Computed values

Calculations on Br<sub>4</sub>I<sub>2</sub>PuRb<sub>2</sub> (C2/m) with r2SCAN+rVV10 yield a nearest neighbours (Pu–Br) of 2.75 Å, a nearest neighbours (Pu–I) of 2.99 Å and a nearest neighbours (Rb–Br) of 3.54 Å.
Calculations on the manganese palladium antimonide Mn<sub>2</sub>Pd<sub>9</sub>Sb (P4/mmm) with r2SCAN yield a nearest neighbours (Mn–Pd) of 2.74 Å, a nearest neighbours (Pd–Pd) of 2.76 Å and a nearest neighbours (Pd–Sb) of 2.80 Å.
Calculations on Ga<sub>2</sub>PoS<sub>4</sub> (I4/m) with r2SCAN yield a nearest neighbours (Ga–S) of 2.30 Å and a nearest neighbours (Po–S) of 2.77 Å.
Calculations on half-Heusler HfNiSn with r2SCAN yield a nearest neighbours (Hf–Ni) of 2.63 Å and a nearest neighbours (Ni–Sn) of 2.63 Å.
Calculations on the yttrium gallium zirconium oxide Y<sub>3</sub>Ga<sub>5</sub>ZrO<sub>14</sub> (P321) with r2SCAN yield a nearest neighbours (Ga–O) of 1.80 Å, a nearest neighbours (Zr–O) of 2.09 Å and a nearest neighbours (Y–O) of 2.25 Å.
Calculations on intermetallic Zr<sub>6</sub>IrIn (R-3) with r2SCAN yield a nearest neighbours (Zr–Zr) of 2.73 Å, a nearest neighbours (Zr–Ir) of 2.78 Å and a nearest neighbours (Zr–In) of 3.14 Å.
Calculations on FrUBr6 (R-3m) with r2SCAN+U yield a nearest neighbours (U–Br) of 2.69 Å and a nearest neighbours (Fr–Br) of 4.24 Å.
Calculations on the cesium nickel plutonium sulfide CsNiPuS<sub>3</sub> (Cmcm) with r2SCAN+rVV10 yield a nearest neighbours (Ni–S) of 2.26 Å, a nearest neighbours (Pu–S) of 2.67 Å and a nearest neighbours (Cs–S) of 3.50 Å.
With r2SCAN, we obtain for the potassium lithium mercury fluoride K<sub>3</sub>LiHg<sub>2</sub>F<sub>9</sub> (P-3m1) a nearest neighbours (Li–F) of 2.02 Å, a nearest neighbours (Hg–F) of 2.17 Å and a nearest neighbours (K–F) of 2.91 Å.
Calculations on CsAgIrF6 (C2) with r2SCAN yield a nearest neighbours (Ir–F) of 1.93 Å, a nearest neighbours (Ag–F) of 2.40 Å and a nearest neighbours (Cs–F) of 2.97 Å.
With r2SCAN+rVV10, we obtain for Cs2VTeSe2 (C2/m) a nearest neighbours (V–Se) of 2.27 Å, a nearest neighbours (V–Te) of 2.50 Å and a nearest neighbours (Cs–Se) of 3.59 Å.
Calculations on the copper gold fluoride CuAu<sub>2</sub>F<sub>8</sub> (P-1) with r2SCAN+U+rVV10 yield a nearest neighbours (Cu–F) of 1.87 Å and a nearest neighbours (Au–F) of 1.91 Å.
With r2SCAN, we obtain for vergasovaite (Cu<sub>3</sub>MoO<sub>9</sub>S) a nearest neighbours (S–O) of 1.47 Å, a nearest neighbours (Mo–O) of 1.74 Å and a nearest neighbours (Cu–O) of 1.90 Å.
With r2SCAN, we obtain for the thallium palladium oxide Tl<sub>2</sub>Pd<sub>2</sub>O<sub>7</sub> (Fd-3m) a nearest neighbours (Pd–O) of 1.99 Å and a nearest neighbours (Tl–O) of 2.19 Å.
With r2SCAN+U, we obtain for the copper cobalt oxide Cu<sub>3</sub>Co<sub>9</sub>O<sub>16</sub> (C222) a nearest neighbours (Co–O) of 1.89 Å and a nearest neighbours (Cu–O) of 1.93 Å.
With r2SCAN+rVV10, we obtain for Cs2SeBr2Cl4 (I4/mmm) a nearest neighbours (Se–Cl) of 2.42 Å, a nearest neighbours (Se–Br) of 2.58 Å and a nearest neighbours (Cs–Cl) of 3.65 Å.
Calculations on Cr<sub>2</sub>O<sub>7</sub>Si<sub>2</sub> (C2/m) with r2SCAN+U yield a nearest neighbours (Si–O) of 1.58 Å and a nearest neighbours (Cr–O) of 1.99 Å.
With r2SCAN, we obtain for Zr3Cu4Sn6 (I4/mmm) a nearest neighbours (Cu–Sn) of 2.53 Å, a nearest neighbours (Sn–Sn) of 2.75 Å and a nearest neighbours (Zr–Sn) of 2.99 Å.
Calculations on C<sub>6</sub>H<sub>14</sub>N<sub>8</sub>NiO<sub>2</sub> (P2<sub>1</sub>/c) with r2SCAN+rVV10 yield a nearest neighbours (N–H) of 1.01 Å, a nearest neighbours (C–H) of 1.09 Å, a nearest neighbours (O–N) of 1.24 Å, a nearest neighbours (N–N) of 1.30 Å, a nearest neighbours (C–N) of 1.32 Å and a nearest neighbours (Ni–N) of 1.84 Å.
With r2SCAN, we obtain for the cesium rubidium potassium fluoride CsRb<sub>3</sub>K<sub>2</sub>F<sub>6</sub> (C2/m) a nearest neighbours (Rb–F) of 2.71 Å, a nearest neighbours (K–F) of 2.72 Å and a nearest neighbours (Cs–F) of 2.90 Å.
With r2SCAN, we obtain for intermetallic MgPd<sub>3</sub>Ag<sub>2</sub> (Cmmm) a nearest neighbours (Mg–Pd) of 2.69 Å and a nearest neighbours (Pd–Ag) of 2.73 Å.
With r2SCAN+rVV10, we obtain for the cesium gold hydride Cs<sub>2</sub>AuH (Cmcm) a nearest neighbours (Au–Au) of 2.91 Å and a nearest neighbours (Cs–H) of 3.05 Å.
Calculations on intermetallic Ti<sub>3</sub>Nb<sub>3</sub>Sn<sub>2</sub> (Pmm2) with r2SCAN yield a nearest neighbours (Nb–Nb) of 2.59 Å, a nearest neighbours (Ti–Nb) of 2.64 Å, a nearest neighbours (Ti–Ti) of 2.65 Å, a nearest neighbours (Ti–Sn) of 2.93 Å and a nearest neighbours (Nb–Sn) of 2.94 Å.
With r2SCAN+rVV10, we obtain for C<sub>10</sub>H<sub>5</sub>FO<sub>3</sub> (P-1) a nearest neighbours (C–H) of 1.08 Å, a nearest neighbours (C–O) of 1.21 Å, a nearest neighbours (C–F) of 1.35 Å and a nearest neighbours (C–C) of 1.36 Å.